Calculated properties

* substitutional Sn on an Ga site with added H near the amorphous HfO2/amorphous InGaZnO4 interface, 2.4 angstroms inside the InGaZnO4 (amorphous) from interface 2: DFT-r2SCAN (remark: one site in one model; shallow levels aren't counted) stable charge state q for any E_F in the a-InGaZnO4 gap 2 e
* Si_Ga near the a-SiO2/a-InGaZnO4 interface, 1.8 Å from interface 2 in a-InGaZnO4, coordinated by 5 O: TASK (remark: one site in one model; shallow levels aren't counted) stable charge state q for any E_F in the a-InGaZnO4 gap 1 e
* Al_Ga near the a-Al2O3/a-InGaZnO4 interface, 6.3 Å from interface 1 in a-InGaZnO4, coordinated by 4 O: DFT-HSE06 (remark: one site in one model; shallow levels aren't counted) stable charge state q for any E_F in the a-InGaZnO4 gap 0.00 e